{"formula": "a-TiO₂", "case": "reaction Ti-O + HF → Ti-F + H-O of one molecule with one Ti-O bond, at the saddle point for one 1.88 Å bond chosen for a low-lying saddle, Ti under attack bound to 6 O, departing O bound to 3 Ti at 94° and 131° from the bond", "xc": "r2SCAN+rVV10", "remark": "a learned potential made the glass; the attacked bond doesn't fully break; a higher saddle may lie on the way", "attacked-Ti Bader charge [e]": 2.31, "Bader charge of the leaving oxygen [e]": -1.25, "Bader effective charge of the F atom originating from the molecule [e]": -0.74, "AIM charge on the hydrogen atom being transferred [e]": 0.69}
{"formula": "a-SrTiO₃", "case": "reaction Ti-O + H2O → Ti-OH + H-O of one molecule with one Ti-O bond, at one 1.83 Å bond picked as typical, with the attacked Ti bonded to 5 O, and the leaving O to 2 Ti and 2 Sr at angles of 90°, 94° and 129° to the bond, at the transition state", "xc": "r2SCAN+rVV10", "remark": "a learned potential made the glass; other bonds change too; the attacked bond doesn't fully break", "attacked-Ti Bader charge [e]": 2.22, "Bader charge of the leaving oxygen [e]": -1.29, "Bader effective charge of the O atom originating from the molecule [e]": -1.35, "AIM charge on the hydrogen atom being transferred [e]": 0.61}